DFT results

At the DFT-r2SCAN level, B on Si's site near the interface of SiO2 on Si3N4 (0.8 Å into the amorphous SiO2 from interface 2, at a site bonded to 1 N + 3 O) (remark: one site in one model; shallow levels aren't counted) shows a most stable charge state over the full EF range of the a-Si3N4 bandgap of -1 e.